Formula & Symmetry & Functional & Remark & Result \\
\hline
YMg$_{2}$Ga$_{9}$ & P4/mmm & r2SCAN meta-GGA & - & mean atoms-in-molecules (AIM) charge on Y 1.50 e; mean atoms-in-molecules (AIM) charge on Mg 1.59 e; mean atoms-in-molecules (AIM) charge on Ga -0.52 e \\
K$_{5}$In$_{3}$F$_{14}$ & P4/mnc & r2SCAN meta-GGA & - & distance to the convex hull 3 meV atom⁻¹; cohesion energy 4.05 eV per atom; volumetric mass density 3.61 g cm⁻³ \\
LiSc(CO$_{3}$)$_{2}$ & R$\bar{3}$ & r2SCAN meta-GGA & - & energy separation ΔE to the next valence band 0.21 eV \\
Sr2Ga2Al & C2/m & r2SCAN meta-GGA & - & wavelength of the reflectance dip 420 nm; reflectivity at the dip wavelength 42 % \\
Na$_{3}$Ga$_{2}$RhO$_{6}$ & C2/m & r2SCAN meta-GGA & - & n-type DOS effective mass 7.3 m0; 300 K effective density of conduction-band states N$_{C}$ 4.9e+20 cm⁻³; CB1–CB2 separation 0.13 eV; hole effective mass 6.3 m0; hole density-of-states effective mass 13 m0; hole effective density of states (Nv) at room temperature 1.2e+21 cm⁻³ \\
LaYGe$_{2}$ & Pmc2$_{1}$ & r2SCAN meta-GGA & metallic, and in good metals electrons carry most of the heat & ratio of bulk modulus to shear modulus 1.58; longitudinal elastic wave velocity (v$_{l}$) 4.74 km s⁻¹; transverse elastic wave velocity v$_{t}$ 2.78 km s⁻¹; Debye velocity 3.08 km s⁻¹; T$_{D}$ 314 K; κ$_{L}$,min 0.67 W/(m·K) \\
PtZnSi & Pnma & r2SCAN meta-GGA & - & Fermi-level DOS projected onto Pt 5d orbitals (per eV per Pt atom) 0.16; Fermi-level DOS projected onto Zn 3d orbitals (per eV per Zn atom) 0.010; Fermi-level DOS projected onto Si 3p orbitals (per eV per Si atom) 0.23 \\
Ni$_{6}$PtCu$_{5}$ & Immm & r2SCAN meta-GGA & - & mean atoms-in-molecules (AIM) charge on Ni 0.05 e; mean atoms-in-molecules (AIM) charge on Pt -0.65 e; mean atoms-in-molecules (AIM) charge on Cu 0.07 e \\
MnNi$_{2}$ZnN & P4/mmm & r2SCAN meta-GGA & - & average interband contribution to Im(ε) in the 800–2500 nm range 24 \\
Sr4FeSnO8 & P4/mmm & r2SCAN meta-GGA & - & mean local plus induced spin moment per Fe atom 3.85 μ_B \\
Fr$_{2}$KMo$_{3}$F$_{12}$ & R$\bar{3}$m & r²SCAN+U & - & energy separation between the spin-up and spin-down valence band maxima 0.32 eV; energy of the other spin channel's band edge above the conduction band minimum 0.12 eV \\
ZrRh5Ga4 & P4/mmm & r2SCAN meta-GGA & - & plasma frequency ω$_{p}$ 4.16 eV; root mean square (RMS) electron velocity on the Fermi surface 5.23 ×10⁵ m/s; resistivity–mean free path product (ρλ) 17.5 ×10⁻¹⁶ Ω m²; minimum plasma frequency 3.64 eV; plasma frequency along the direction where it is highest 4.40 eV; product of resistivity and electron mean free path along the most favourable axis 14.9 ×10⁻¹⁶ Ω m² \\
AsP3 & Cm & r²SCAN+rVV10 & - & formation energy from the elements 0.06 eV per atom \\
ZrCoRhGa & F$\bar{4}$3m & r2SCAN meta-GGA & - & magnetic moment 0.00 μB/atom \\
Ca$_{2}$ZrSnN$_{4}$ & P2/m & r2SCAN meta-GGA & - & elastic tensor component C$_{46}$ -4.9 GPa \\
Mo$_{2}$GeB & P6$_{3}$/mmc & r2SCAN meta-GGA & - & Fermi-level DOS projected onto Mo 4d orbitals (per eV per Mo atom) 0.65; Fermi-level DOS projected onto Ge 4s orbitals (per eV per Ge atom) 0.057; Fermi-level DOS projected onto Ge 4p orbitals (per eV per Ge atom) 0.20; Fermi-level DOS projected onto B 2p orbitals (per eV per B atom) 0.11 \\
Zr5Pt & P4/mmm & r2SCAN meta-GGA & - & d$_{NN}$(Zr–Pt) 2.88 Å; shortest Zr–Zr distance 3.13 Å \\
TlUOBr$_{4}$ & C2/m & r²SCAN+rVV10 & - & d$_{NN}$(U–O) 2.05 Å; d$_{NN}$(U–Br) 2.73 Å; d$_{NN}$(Tl–Br) 3.41 Å \\
RbMgZnBr$_{5}$ & C2/c & r²SCAN+rVV10 & - & mean atoms-in-molecules (AIM) charge on Rb 0.85 e; mean atoms-in-molecules (AIM) charge on Mg 1.72 e; mean atoms-in-molecules (AIM) charge on Zn 1.04 e; mean atoms-in-molecules (AIM) charge on Br -0.72 e \\
Na$_{4}$BaPd$_{3}$F$_{12}$ & Im$\bar{3}$ & r²SCAN shifted to the HSE06 gap & - & long-wavelength refractive index 1.59; optical dielectric constant 2.53; RI at 589 nm 1.61; Abbe number 42; photon energy at which the direct absorption coefficient reaches 1 μm⁻¹ 3.83 eV; calculated absorption onset energy minus bandgap 0.02 eV \\
Nb$_{5}$S$_{2}$ & I4/mmm & r²SCAN+rVV10 & - & mean atoms-in-molecules (AIM) charge on Nb 0.45 e; mean atoms-in-molecules (AIM) charge on S -1.13 e \\
Ti6Mn5Co & Immm & r2SCAN meta-GGA & - & elastic tensor component C$_{11}$ 191 GPa; elastic tensor component C$_{12}$ 41.4 GPa; elastic tensor component C$_{13}$ 75.0 GPa; elastic tensor component C$_{22}$ 184 GPa; elastic tensor component C$_{23}$ 41.1 GPa; elastic tensor component C$_{33}$ 164 GPa \\
Y$_{5}$BiP$_{4}$ & R$\bar{3}$m & r2SCAN meta-GGA & - & EFG V$_{zz}$ (Bi) -23.3 ×10²¹ V/m²; electric field gradient asymmetry η at the bismuth nucleus 0.00; absolute value of the nuclear quadrupole coupling constant of bismuth 238 MHz; highest NQR transition frequency for Bi 39.7 MHz \\
BaPd$_{2}$Zn$_{2}$ & Fddd & r2SCAN meta-GGA & - & d$_{NN}$(Pd–Zn) 2.50 Å; d$_{NN}$(Ba–Zn) 3.40 Å \\
FrNbF$_{6}$ & P4$_{2}$/mcm & r2SCAN meta-GGA & - & energy separation ΔE to the next valence band 0.00 eV \\
HfFeCoSn & F$\bar{4}$3m & r2SCAN meta-GGA & - & magnetic moment 0.00 μB/atom \\
Tl$_{2}$Pt$_{2}$O$_{7}$ & Fd$\bar{3}$m & r2SCAN meta-GGA & - & 2p orbital population per O atom (occupied states) 4.9; band center ε_2p − E$_{VBM}$ of occupied O states -3.67 eV \\
Ag$_{3}$In(IO$_{3}$)$_{6}$ & P$\bar{1}$ & r2SCAN meta-GGA & - & n-type DOS effective mass 1.8 m0; 300 K effective density of conduction-band states N$_{C}$ 5.9e+19 cm⁻³; CB1–CB2 separation 0.15 eV; hole density-of-states effective mass 14 m0; hole effective density of states (Nv) at room temperature 1.3e+21 cm⁻³; energy separation ΔE to the next valence band 0.01 eV \\
Rh3In2Sb & Cmcm & r2SCAN meta-GGA & - & hyperbolic window width 0.00 eV; average interband contribution to Im(ε) in the 800–2500 nm range 35 \\
KCr(CO$_{3}$)(PO$_{4}$) & P2$_{1}$ & r²SCAN+U & - & 3p orbital population per P atom (occupied states) 1.0; band center ε_3p − E$_{VBM}$ of occupied P states -5.68 eV; 2p orbital population per O atom (occupied states) 4.9; band center ε_2p − E$_{VBM}$ of occupied O states -3.25 eV \\
Ca$_{2}$Ag$_{5}$Zn$_{5}$ & Pmmm & r2SCAN meta-GGA & - & shortest Zn–Zn distance 2.65 Å; d$_{NN}$(Ag–Zn) 2.70 Å; d$_{NN}$(Ca–Ag) 3.04 Å \\
RbAgCdS$_{2}$ & Cmme & r²SCAN+rVV10 & - & effective mass of electrons along the crystallographic b axis 0.27 m0; electron effective mass along a 0.42 m0; electron mass parallel to the c-axis 0.61 m0 \\